First-principles data

| Compound | Space group | Case | Functional | Remark | Result | lab value |
|---|---|---|---|---|---|---|
| Ba3BiNa3Sb2 | #189 | pressure: 3 GPa | WC | - | volume 31.9 Å³/atom | - |
| ordered TaW0.5Mo0.5Se4 | #187 | - | LAK | doubtful: it includes the strain energy of another functional's geometry | formation energy -0.68 eV/atom | - |
| La3PbRu | #221 | - | SOGGA | - | density of states within about 0.2 eV of the Fermi level 0.599 states/eV per atom; shear modulus (Hill average) 27.98 GPa; Young's modulus (Hill average) 72.39 GPa; elastic constant C11 103.3 GPa; elastic constant C12 36.08 GPa; elastic constant C44 24.74 GPa | - |
| C3LuSc3 | #9 | - | LDA | - | calculated smallest direct gap 0.283 eV | - |
| CdPb2S6Sn3 | #12 | -2% [100] uniaxial strain | PBEsol | doubtful: the gap is so narrow that the bands may be crossed or inverted | calculated smallest direct gap 0.229 eV | - |
| MnS | #36 | - | PBEsol | - | largest spin moment on one atom 3.875 μB | MnS (α, Fm-3m): ordered moment = 5 μB (for Mn, 4.2 K) |
| C20H8N2S4 | #4 | pressure: 6 GPa | HSE12 | - | calculated smallest direct gap 2.321 eV; hole mass (harmonic mean over directions) 1.211 m_e | - |
| Al3Co4Nb2 | #164 | - | HSEsol | doubtful | volume 13.3 Å³/atom | - |
| CsCl-type CoFe | - | - | PBEsol | - | lattice constant a 2.799 Å; density 8.692 g/cm³; mean distance to the nearest neighbour 2.424 Å; shortest distance from Co to its first shell of neighbours 2.424 Å; longest distance from Co to its first shell of neighbours 2.424 Å | a = 2.86 Å (wairauite), density = 8.2 g/cm³ (wairauite) |
| CO2 | #136 | - | LDA | doubtful: the pseudopotential, basis or grid may have caused an error | electron effective mass 2.73 m_e | - |
| MnNa2Se4Sn | #82 | - | PET-OMat-S (machine-learned potential) | doubtful: it relaxed to a cell whose proportions differ from the given one's by over 8% | volume 30.1 Å³/atom | - |
| Au3Al5 | Pmmm | - | MACE-MPA-0 (machine-learned potential) | - | volume 16.4 Å³/atom | - |